Relaxed structures from a DFT study of Cd on Ga's site at the threading mixed (a+c) dislocation in GaN (P63mc)

They can include metastable forms and reference structures, such as a clean host or a free molecule. Learned potentials proposed many of the starting structures, and made any amorphous part.

The defect in the dipole's cell (CdGa335N336, charge -1), relaxed in r2SCAN:
672
Lattice="19.2073 -19.3712 2.4399 18.9034 19.3712 -3.2153 0 0 10.3674" pbc="T T T"
N 16.958 11.988 -1.861
N 21.718 9.212 -1.755
N 23.34 11.993 -1.779
N 15.486 14.835 -1.812
N 20.174 11.981 -1.747
N 18.731 14.764 -1.656
N 21.923 14.76 -1.63
Ga 28.078 7.446 -1.456
Ga 13.678 10.162 -1.548
Ga 15.299 7.288 -1.373
N 20.629 17.534 -1.434
N 17.455 17.571 -1.449
Ga 16.897 10.114 -1.267
Ga 26.461 10.162 -1.349
Ga 15.34 12.943 -1.314
Ga 24.935 7.425 -1.16
Ga 23.308 10.157 -1.159
Ga 24.941 12.915 -1.173
Ga 26.678 4.733 -1.054
Ga 18.556 7.348 -1.125
Ga 21.772 7.387 -1.06
Ga 20.121 10.131 -1.134
Ga 18.576 12.897 -1.122
Ga 21.777 12.906 -1.079
Ga 17.158 15.7 -1
Ga 20.353 4.614 -0.889
Ga 23.543 4.648 -0.902
Ga 20.359 15.672 -0.936
Ga 28.577 2.077 -0.759
Ga 25.465 1.912 -0.654
Ga 19.079 18.455 -0.719
Ga 35.373 0.974 -0.646
Ga 32.37 1.054 -0.636
Ga 19.148 1.825 -0.605
Ga 22.309 1.867 -0.604
N 32.641 4.848 -0.6
Ga 30.32 -0.553 -0.487
Ga 21.066 -0.925 -0.278
Ga 24.225 -0.891 -0.298
Ga 27.364 -0.815 -0.312
N 7.077 4.638 -0.282
Ga 34.154 3.816 -0.204
Ga 12.852 0.539 -0.116
N 10.351 4.572 -0.109
N 8.859 7.389 -0.062
Ga 26.216 -3.638 0.037
Ga 9.881 0.842 0.036
Ga 3.566 0.919 0.045
Ga 6.73 0.913 0.04
Cd 31.189 3.315 -0.041
N 31.297 -4.403 0.111
N 10.522 10.196 0.102
N 12.119 7.318 0.224
Ga 16.797 -3.793 0.32
Ga 29.488 -3.566 0.254
Ga 5.438 3.695 0.258
Ga 8.65 3.663 0.332
Ga 28.021 -6.386 0.364
N 13.715 4.406 0.41
N 13.723 10.171 0.425
Ga 7.204 6.465 0.452
N 28.035 7.408 0.479
Ga 11.925 3.573 0.562
Ga 10.426 6.409 0.642
N 15.332 7.278 0.6
N 26.422 10.166 0.593
Ga 31.272 -6.291 0.726
N 12.201 -4.761 0.724
N 16.921 10.115 0.698
N 15.378 12.958 0.652
Ga 15.401 -6.577 0.824
N 18.574 7.327 0.838
N 24.921 7.406 0.786
N 20.122 10.13 0.823
N 23.29 10.16 0.792
N 18.576 12.911 0.837
N 24.9 12.939 0.775
N 10.64 -7.425 0.887
N 17.137 4.504 0.943
N 26.647 4.667 0.887
N 21.775 7.371 0.894
Ga 12.081 9.2 0.87
N 21.755 12.923 0.874
N 33.493 -1.656 1
N 23.545 4.62 1.049
Ga 13.674 6.285 1.023
Ga 29.666 6.532 0.988
N 17.135 15.722 0.959
N 20.326 15.7 1.02
N 20.376 4.581 1.07
N 29.852 4.616 1.058
Ga 28.039 9.243 1.077
Ga 13.694 12.05 1.073
Ga 13.845 -4.06 1.184
N 28.587 1.947 1.183
Ga 15.278 9.17 1.195
N 19.045 18.491 1.233
N 7.552 -7.387 1.25
Ga 12.276 -6.576 1.331
N 9.223 -4.66 1.272
Ga 33.145 -3.533 1.263
N 35.337 1.036 1.312
N 32.191 1.335 1.295
N 25.486 1.865 1.305
N 30.309 -0.631 1.42
N 16.016 1.635 1.366
N 19.173 1.781 1.354
N 22.334 1.834 1.352
Ga 16.958 6.399 1.417
Ga 26.534 6.514 1.374
Ga 18.515 9.196 1.416
Ga 24.893 9.242 1.369
Ga 16.936 11.976 1.354
Ga 15.449 14.797 1.399
Ga 10.7 -9.229 1.509
N 6.159 -4.607 1.503
Ga 21.725 9.223 1.474
Ga 20.16 11.974 1.478
Ga 23.345 11.989 1.454
N 11.203 -1.981 1.57
N 27.378 -0.885 1.642
Ga 15.618 3.506 1.604
Ga 28.193 3.759 1.583
Ga 20.201 6.45 1.569
Ga 23.389 6.478 1.553
Ga 18.702 14.744 1.565
Ga 21.903 14.745 1.599
N 8.057 -1.847 1.688
N 14.77 -1.36 1.713
N 17.912 -1.055 1.734
N 21.089 -0.964 1.679
N 24.249 -0.93 1.657
Ga 35.142 -0.847 1.741
Ga 25.156 3.728 1.729
N 34.05 3.888 1.737
Ga 9.165 -6.499 1.788
N 4.895 -1.832 1.761
N 12.835 0.568 1.813
Ga 18.822 3.653 1.763
Ga 22.012 3.698 1.797
Ga 17.426 17.539 1.779
Ga 20.599 17.513 1.794
Ga 10.829 -3.818 1.852
Ga 32.118 -0.603 1.936
N 19.879 -3.747 2.026
N 23.037 -3.716 1.956
N 26.242 -3.693 1.998
N 3.589 0.943 2.001
N 6.754 0.94 1.995
N 9.895 0.883 1.988
Ga 27.12 0.989 2.042
Ga 30.248 1.295 1.993
N 23.068 -14.726 2.112
Ga 7.764 -3.706 2.14
Ga 17.675 0.831 2.119
Ga 20.81 0.91 2.099
Ga 23.964 0.943 2.078
Ga 33.806 2.03 2.118
N 19.904 -14.72 2.163
N 24.824 -11.974 2.247
N 21.624 -6.488 2.188
N 24.816 -6.469 2.176
N 29.513 -3.598 2.202
N 5.46 3.719 2.216
N 16.803 -14.656 2.313
N 21.625 -11.981 2.253
N 20.091 -9.244 2.343
N 23.266 -9.23 2.256
N 26.484 -9.208 2.321
N 28.055 -6.418 2.329
N 16.774 -3.876 2.256
Ga 4.628 -3.691 2.259
Ga 14.655 0.579 2.261
N 8.68 3.697 2.295
N 30.722 4.108 2.259
N 18.469 -11.962 2.393
N 18.476 -6.531 2.366
Ga 22.723 -1.845 2.402
Ga 25.883 -1.814 2.403
Ga 29.054 -1.709 2.394
Ga 12.886 -1.407 2.415
Ga 9.705 -1.002 2.391
N 7.227 6.484 2.412
Ga 19.614 -18.452 2.511
Ga 16.399 -2.03 2.539
Ga 19.563 -1.883 2.451
Ga 3.342 -0.923 2.486
Ga 6.517 -0.93 2.453
N 11.957 3.594 2.52
N 16.935 -9.241 2.593
Ga 32.492 4.778 2.634
N 10.461 6.426 2.609
Ga 21.469 -15.683 2.708
N 15.323 -11.91 2.681
N 31.34 -6.308 2.705
Ga 21.495 -4.626 2.695
Ga 24.67 -4.595 2.678
Ga 11.563 1.697 2.721
Ga 2.032 1.849 2.722
Ga 8.381 1.817 2.727
Ga 5.205 1.85 2.708
Ga 18.332 -15.672 2.801
Ga 23.213 -12.91 2.841
Ga 23.235 -7.378 2.844
N 15.337 -6.548 2.763
Ga 27.928 -4.518 2.812
N 12.117 9.189 2.842
Ga 20.048 -12.919 2.913
Ga 21.689 -10.157 2.925
Ga 24.869 -10.132 2.908
Ga 20.086 -7.412 2.943
Ga 26.44 -7.338 2.905
Ga 18.392 -4.68 2.859
Ga 7.09 4.611 2.94
N 29.503 6.64 2.924
Ga 28.082 -10.12 3.038
N 13.777 -9.228 2.992
N 13.724 -3.77 3
N 13.736 6.294 3.002
N 27.953 9.276 3.018
N 13.719 12.053 3.047
Ga 16.913 -12.881 3.11
Ga 18.542 -10.163 3.091
Ga 29.679 -7.283 3.142
Ga 10.355 4.528 3.103
N 12.164 -11.898 3.168
Ga 16.966 -7.434 3.222
N 33.112 -3.547 3.202
Ga 8.845 7.374 3.155
N 15.31 9.165 3.168
N 12.209 -6.519 3.27
Ga 15.317 -4.713 3.327
N 26.444 6.488 3.318
N 24.851 9.234 3.316
Ga 10.487 10.186 3.314
N 16.962 11.98 3.321
Ga 15.406 -10.142 3.411
N 10.631 -9.203 3.446
Ga 31.361 -4.435 3.359
N 16.982 6.377 3.383
Ga 12.078 7.294 3.434
N 18.53 9.189 3.377
N 21.714 9.213 3.428
N 20.174 11.979 3.436
N 23.339 11.995 3.405
N 15.494 14.812 3.368
Ga 13.8 -12.837 3.484
N 15.544 3.521 3.539
N 28.061 3.726 3.493
N 20.185 6.426 3.527
N 23.339 6.448 3.504
N 18.733 14.759 3.527
Ga 13.758 4.417 3.649
Ga 13.678 10.158 3.636
N 21.924 14.76 3.553
Ga 13.836 -7.441 3.66
N 9.102 -6.46 3.73
N 35.114 -0.812 3.688
N 18.772 3.622 3.721
N 25.057 3.677 3.677
Ga 29.597 4.855 3.653
Ga 28.013 7.504 3.737
N 17.46 17.559 3.737
N 10.732 -3.734 3.787
N 32.087 -0.529 3.837
N 21.947 3.655 3.751
Ga 15.297 7.287 3.81
Ga 26.445 10.182 3.835
N 20.633 17.53 3.75
Ga 12.263 -10.121 3.853
N 30.133 1.209 3.874
Ga 16.897 10.11 3.916
Ga 15.345 12.93 3.866
Ga 12.348 -4.724 3.97
N 23.894 0.889 4.031
N 27.044 0.949 3.995
N 33.811 2.096 4.048
Ga 24.912 7.428 4.023
Ga 20.118 10.131 4.049
Ga 23.301 10.16 4.025
Ga 24.936 12.922 4.01
Ga 10.707 -7.417 4.132
N 7.699 -3.659 4.085
N 17.625 0.792 4.067
N 20.752 0.86 4.052
Ga 26.59 4.72 4.142
Ga 18.552 7.348 4.058
Ga 21.761 7.389 4.124
Ga 18.576 12.894 4.061
Ga 21.775 12.906 4.104
N 4.581 -3.657 4.21
Ga 33.457 -1.679 4.238
N 14.618 0.553 4.194
Ga 17.088 4.556 4.156
Ga 17.156 15.691 4.18
Ga 20.359 15.67 4.247
N 28.98 -1.804 4.345
Ga 20.339 4.614 4.295
Ga 23.506 4.648 4.285
N 19.511 -1.935 4.405
N 22.669 -1.896 4.355
N 25.832 -1.867 4.356
N 12.83 -1.327 4.351
N 9.647 -0.951 4.35
N 3.298 -0.885 4.44
N 6.463 -0.885 4.409
Ga 28.567 2.056 4.447
N 19.62 -18.418 4.467
Ga 7.583 -7.396 4.487
Ga 9.254 -4.689 4.515
N 16.396 -2.105 4.489
Ga 35.294 0.994 4.532
Ga 25.444 1.905 4.533
Ga 19.082 18.45 4.461
N 21.446 -4.665 4.647
N 24.641 -4.63 4.638
Ga 15.99 1.714 4.588
Ga 19.144 1.825 4.579
Ga 22.3 1.864 4.58
N 32.552 4.9 4.588
N 21.476 -15.659 4.662
Ga 6.154 -4.626 4.737
Ga 30.349 -0.543 4.703
Ga 32.01 1.589 4.68
N 11.5 1.78 4.679
N 1.994 1.886 4.674
N 5.166 1.889 4.662
N 8.344 1.864 4.684
N 18.305 -15.635 4.751
N 23.224 -12.894 4.796
N 23.217 -7.393 4.799
N 18.319 -4.732 4.803
N 27.915 -4.569 4.781
Ga 11.151 -2.07 4.802
N 20.042 -12.9 4.862
N 21.678 -10.153 4.876
N 24.876 -10.129 4.866
N 20.046 -7.427 4.89
N 26.444 -7.355 4.869
Ga 8.025 -1.883 4.914
Ga 21.066 -0.927 4.905
Ga 24.227 -0.897 4.884
Ga 27.372 -0.833 4.869
Ga 34.099 3.843 4.912
N 7.075 4.638 4.901
N 18.513 -10.156 5.035
N 28.106 -10.121 5.004
Ga 4.865 -1.855 4.989
Ga 14.742 -1.277 4.951
Ga 17.892 -0.992 4.955
N 16.887 -12.849 5.054
N 29.712 -7.304 5.116
Ga 12.851 0.538 5.069
N 10.35 4.571 5.074
N 8.858 7.39 5.122
Ga 18.072 -17.498 5.225
N 16.904 -7.452 5.164
Ga 23.014 -3.684 5.183
Ga 26.216 -3.647 5.222
Ga 9.88 0.841 5.219
Ga 3.561 0.919 5.228
Ga 6.728 0.912 5.223
Ga 23.089 -14.754 5.342
N 15.358 -10.127 5.35
N 15.206 -4.795 5.263
N 31.309 -4.414 5.307
Ga 19.868 -3.709 5.259
N 10.521 10.197 5.286
Ga 19.92 -14.755 5.399
N 13.729 -12.744 5.419
Ga 21.624 -6.465 5.421
Ga 24.8 -6.441 5.403
Ga 29.489 -3.558 5.433
Ga 5.435 3.694 5.441
N 12.118 7.317 5.408
Ga 21.645 -11.996 5.486
Ga 24.829 -11.984 5.473
Ga 23.27 -9.222 5.485
Ga 26.47 -9.201 5.543
Ga 16.799 -3.791 5.502
Ga 8.649 3.662 5.516
Ga 16.787 -14.697 5.563
Ga 18.502 -11.989 5.631
Ga 20.113 -9.241 5.58
N 13.767 -7.452 5.599
Ga 18.5 -6.504 5.606
Ga 28.021 -6.391 5.55
Ga 31.211 3.773 5.563
N 13.713 4.407 5.593
N 29.591 4.854 5.567
Ga 7.204 6.465 5.635
N 13.723 10.17 5.609
Ga 11.924 3.573 5.746
N 27.978 7.499 5.671
N 12.195 -10.087 5.791
Ga 16.983 -9.256 5.835
Ga 10.425 6.409 5.826
N 15.331 7.277 5.784
N 26.404 10.196 5.78
N 15.38 12.946 5.835
Ga 15.377 -11.954 5.927
Ga 31.273 -6.302 5.911
N 12.202 -4.759 5.907
N 16.921 10.112 5.882
Ga 15.403 -6.575 6.006
N 18.572 7.326 6.022
N 24.9 7.42 5.969
N 20.12 10.13 6.007
N 23.282 10.167 5.975
N 18.576 12.908 6.021
N 24.892 12.952 5.96
N 10.638 -7.416 6.071
N 17.136 4.504 6.127
N 26.6 4.701 6.085
Ga 29.646 6.655 6.056
N 21.768 7.374 6.079
Ga 12.081 9.2 6.054
N 21.752 12.926 6.058
N 17.136 15.713 6.142
Ga 13.846 -9.248 6.23
N 33.503 -1.711 6.183
N 23.532 4.624 6.238
Ga 13.673 6.285 6.207
N 20.326 15.699 6.204
N 20.371 4.581 6.255
Ga 28.023 9.297 6.277
Ga 13.693 12.049 6.258
Ga 12.265 -11.878 6.432
N 7.545 -7.374 6.431
Ga 13.846 -4.058 6.364
Ga 33.139 -3.572 6.417
N 28.652 2.03 6.411
Ga 15.277 9.169 6.379
N 19.044 18.488 6.416
Ga 12.275 -6.573 6.514
N 9.223 -4.656 6.455
N 35.387 1.013 6.487
N 16.016 1.635 6.549
N 19.174 1.782 6.538
N 22.336 1.835 6.537
N 25.493 1.88 6.488
Ga 16.937 11.971 6.54
N 30.29 -0.535 6.631
N 32.319 1.186 6.605
Ga 28.231 3.863 6.612
Ga 16.956 6.399 6.601
Ga 26.52 6.551 6.556
Ga 18.515 9.195 6.6
Ga 24.884 9.254 6.552
Ga 23.341 11.994 6.639
Ga 15.457 14.775 6.583
Ga 10.687 -9.22 6.687
N 6.158 -4.603 6.686
Ga 23.382 6.482 6.739
Ga 21.722 9.225 6.659
Ga 20.159 11.974 6.662
Ga 18.704 14.74 6.749
N 11.204 -1.979 6.753
N 24.248 -0.926 6.839
N 27.371 -0.858 6.815
Ga 15.618 3.506 6.789
Ga 20.198 6.45 6.754
Ga 21.902 14.746 6.783
N 4.896 -1.832 6.945
N 8.058 -1.846 6.872
N 14.772 -1.357 6.896
N 17.913 -1.052 6.917
N 21.089 -0.963 6.862
Ga 35.14 -0.859 6.912
Ga 18.82 3.653 6.948
Ga 25.148 3.735 6.919
N 34.149 3.86 6.862
Ga 9.161 -6.493 6.97
Ga 10.828 -3.817 7.035
N 12.835 0.568 6.997
Ga 22.008 3.699 6.983
Ga 17.43 17.529 6.958
Ga 20.6 17.511 6.977
N 23.038 -3.713 7.14
Ga 32.113 -0.649 7.053
N 18.037 -17.456 7.173
N 19.881 -3.745 7.21
N 26.246 -3.679 7.184
N 3.596 0.941 7.183
N 6.756 0.94 7.178
N 9.897 0.883 7.171
Ga 27.169 1.027 7.187
Ga 30.471 1.587 7.248
N 19.894 -14.72 7.347
N 23.064 -14.727 7.296
Ga 7.763 -3.703 7.323
Ga 17.676 0.832 7.302
Ga 20.812 0.911 7.282
Ga 23.976 0.948 7.258
Ga 33.88 2.011 7.258
N 21.626 -11.981 7.436
N 24.824 -11.973 7.431
N 23.268 -9.228 7.44
N 21.626 -6.486 7.372
N 24.818 -6.464 7.36
N 16.778 -3.871 7.439
Ga 4.627 -3.689 7.442
N 29.52 -3.575 7.385
Ga 14.655 0.579 7.444
N 5.466 3.719 7.399
N 16.784 -14.636 7.498
N 20.094 -9.242 7.527
N 26.485 -9.205 7.505
N 18.48 -6.526 7.549
N 28.058 -6.409 7.515
Ga 29.058 -1.664 7.537
N 8.682 3.698 7.479
N 18.472 -11.958 7.575
Ga 19.564 -1.881 7.634
Ga 22.724 -1.842 7.583
Ga 25.888 -1.795 7.582
Ga 12.888 -1.409 7.6
Ga 9.706 -1.001 7.574
Ga 6.518 -0.929 7.637
N 31.128 3.675 7.582
N 7.229 6.485 7.596
Ga 19.593 -18.447 7.692
Ga 16.4 -2.026 7.722
Ga 3.343 -0.923 7.669
N 11.958 3.594 7.704
N 16.943 -9.231 7.776
N 10.463 6.427 7.793
Ga 21.462 -15.683 7.889
N 15.341 -11.887 7.866
N 15.344 -6.535 7.945
N 31.34 -6.309 7.888
Ga 21.497 -4.624 7.879
Ga 24.674 -4.589 7.861
Ga 11.563 1.698 7.904
Ga 2.044 1.847 7.902
Ga 8.382 1.817 7.911
Ga 5.209 1.85 7.891
Ga 32.704 4.708 7.861
Ga 18.31 -15.669 7.977
Ga 23.213 -12.91 8.025
Ga 23.238 -7.375 8.027
Ga 18.394 -4.677 8.042
Ga 27.935 -4.502 7.99
N 29.57 6.573 8.019
N 12.117 9.192 8.027
Ga 20.048 -12.919 8.095
Ga 21.691 -10.156 8.108
Ga 24.87 -10.131 8.092
Ga 20.089 -7.41 8.127
Ga 26.443 -7.333 8.088
Ga 7.093 4.612 8.123
Ga 28.082 -10.119 8.222
N 13.79 -9.201 8.171
N 13.725 -3.761 8.181
N 13.738 6.295 8.186
N 27.979 9.241 8.218
N 13.718 12.061 8.232
Ga 16.917 -12.872 8.297
Ga 18.545 -10.159 8.273
Ga 29.678 -7.281 8.326
Ga 10.357 4.529 8.287
Ga 8.847 7.375 8.338
N 12.201 -11.818 8.362
Ga 16.971 -7.426 8.405
N 33.124 -3.576 8.377
Ga 29.867 4.77 8.43
N 15.31 9.167 8.352
N 12.212 -6.507 8.454
Ga 15.32 -4.703 8.509
Ga 31.347 -4.432 8.532
N 26.474 6.495 8.498
N 24.859 9.231 8.499
Ga 10.488 10.189 8.497
Ga 15.413 -10.122 8.593
N 10.627 -9.178 8.63
N 16.986 6.378 8.568
Ga 12.079 7.295 8.618
N 18.531 9.191 8.562
Ga 13.813 -12.785 8.662
N 15.549 3.521 8.725
N 28.254 3.838 8.688
N 20.193 6.426 8.712
N 23.357 6.449 8.69
Ga 13.844 -7.421 8.843
Ga 13.762 4.419 8.834
N 9.098 -6.448 8.914
N 35.104 -0.83 8.868
N 18.782 3.624 8.906
N 21.973 3.66 8.938
N 25.126 3.692 8.866
Ga 12.275 -10.062 9.044
N 10.732 -3.729 8.972
N 32.061 -0.688 9.007
N 27.081 0.98 9.146
Ga 12.35 -4.714 9.153
N 20.759 0.864 9.235
N 23.912 0.9 9.213
N 30.323 1.36 9.205
N 33.884 2.071 9.218
Ga 10.707 -7.396 9.315
N 7.697 -3.653 9.27
N 17.628 0.793 9.251
Ga 17.094 4.556 9.34
N 4.578 -3.652 9.394
Ga 33.486 -1.796 9.398
N 14.62 0.554 9.378
N 22.671 -1.891 9.538
N 25.832 -1.849 9.538
N 28.954 -1.765 9.491
N 12.83 -1.325 9.536
N 9.647 -0.949 9.534
N 19.642 -18.427 9.647
N 19.512 -1.934 9.588
N 3.297 -0.884 9.624
N 6.462 -0.883 9.593
Ga 7.575 -7.376 9.675
Ga 9.252 -4.681 9.7
N 16.396 -2.106 9.674
N 21.491 -15.661 9.843
N 21.447 -4.662 9.831
N 24.643 -4.623 9.82
Ga 15.992 1.714 9.772
N 5.169 1.89 9.846
N 18.345 -15.643 9.928
Ga 6.15 -4.618 9.923
N 11.501 1.781 9.863
N 2.003 1.887 9.857
N 8.345 1.865 9.867
N 20.05 -12.899 10.045
N 23.227 -12.892 9.979
N 24.878 -10.126 10.05
N 23.218 -7.389 9.982
N 18.318 -4.732 9.987
N 27.916 -4.556 9.96
Ga 11.151 -2.066 9.987
N 21.68 -10.151 10.059
N 20.046 -7.426 10.074
N 26.445 -7.35 10.052
Ga 8.025 -1.879 10.098
Ga 14.742 -1.278 10.135
Ga 17.891 -0.993 10.14
N 16.903 -12.854 10.241
N 18.515 -10.155 10.219
N 28.107 -10.119 10.188
Ga 4.864 -1.853 10.173
N 16.903 -7.456 10.348
N 29.713 -7.299 10.3
Ga 18.101 -17.506 10.392
N 15.203 -4.797 10.446
Ga 19.867 -3.708 10.443
Ga 23.015 -3.68 10.366
Ga 23.097 -14.753 10.525
N 15.358 -10.137 10.533
Ga 19.942 -14.756 10.58
N 13.753 -12.804 10.598
Ga 21.624 -6.464 10.604
Ga 24.8 -6.437 10.586
Ga 16.842 -14.709 10.732
Ga 21.65 -11.993 10.669
Ga 24.831 -11.982 10.656
Ga 23.271 -9.22 10.669
Ga 26.471 -9.198 10.727
Ga 18.512 -11.987 10.815
Ga 20.115 -9.24 10.764
N 13.767 -7.458 10.783
Ga 18.498 -6.506 10.791
N 12.206 -10.105 10.982
Ga 16.983 -9.26 11.019
Ga 15.387 -11.965 11.108
Ga 13.853 -9.253 11.42
Ga 12.308 -11.905 11.598
N 18.067 -17.459 12.349
